Calculated properties

With r²SCAN+rVV10, we obtain for the band of the rock of CH3 bonded to N (the 2nd highest in wavenumber of 3 such; 3 modes per cell) at the reacting site after the step Mg-O-H* + Hf(NMe2)4 → Mg-O-Hf(NMe2)3* + HNMe2 (earlier: MgCp2 binds at O-H and loses Cp as CpH, then H2O replaces the grafted group's Cp with OH, releasing CpH) on alpha-cristobalite SiO2 (101) surface carrying 4.9 × 10¹⁴ single silanols/cm² (1.6 nm² cell) (remark: not checked against measurements; the product may have lower forms) an infrared intensity per cell for polarization perpendicular to the surface of 2.8 km/mol.